| Compound | Case | Theory | Remark | Core-level O 1s binding energy (from the vacuum level of the adsorbate-free surface, calibrated to one measured line) [eV] | Core-level O 1s binding-energy shift (relative to the substrate's own line) [eV] |
|---|---|---|---|---|---|
| hydroxylated monoclinic ZrO2(-111), with 4.5 bridging OH per nm² | O atom (in C6H17HfN2O; bonded to H and Hf, and to Zr of the surface) of the adsorbed product of the step O-Hf(NEtMe)3* + H2O → O-Hf(NEtMe)2(OH)* + HNEtMe (earlier: Hf(NEtMe)4 binds at O-H and loses NEtMe as HNEtMe), coverage 0.75 per nm² | HSE06 ΔSCF on r2SCAN+rVV10 geometries | its lab check passed, but had no case like this; the product may have lower forms | 536.79 | 2.15 |